Within DFT (r2SCAN), molybdenum disilicide (space group #139) (C11b, uniaxial strain ⊥ (001), transverse lattice vectors fixed) is found to have a length of the most stretched Mo–Si bond at 0% tensile strain of 2.621 Å, a length of the most stretched Mo–Si bond at 1.2% tensile strain of 2.655 Å, a length of the most stretched Mo–Si bond at 3% tensile strain of 2.706 Å, a length of the most stretched Mo–Si bond at 6% tensile strain of 2.798 Å and a length of the most stretched Mo–Si bond at 9% tensile strain of 2.895 Å.
the dissociative attachment process e + InF(OH)2 → F + In(OH)2⁻ in the gas phase was studied in ωB97M-V//ωB97X-D3(BJ) (remark: not checked against measurements), where its thermodynamic threshold energy at 0 K equals 2.20 eV.